clean Cu(111) vs. a-Si3N4 bearing 4.3 NH2/nm² and 4.3 NH/nm², initial uptake of tetrakis(dimethylamido)zirconium with no inhibitor, precursor at 10 Pa / transition-state theory on r²SCAN+rVV10 (no better than guessing on published processes) (remark: this method missed its lab check on sticking probabilities; first steps on ideal surfaces, not a film's selectivity; one patch of a glass that a learned potential made; the slab has a lower form; this approach missed its lab check on selectivity; uptake on Cu(111) may be too high) / log10 of the uptake selectivity for Cu(111) over Si3N4 (ratio of rates) at 150 °C: 0.3 / log10 of the uptake selectivity for Cu(111) over Si3N4 (ratio of rates) at 250 °C: 1.6 / log10 of the uptake selectivity for Cu(111) over Si3N4 (ratio of rates) at 350 °C: 3.0